Calculated properties

## hafnium trichloride (HfCl₃) (No. 193)
DFT (LDA) results
remark: doubtful: it includes the strain energy of another functional's geometry
relative total energy (P-31m phase taken as zero): -26.48 meV per atom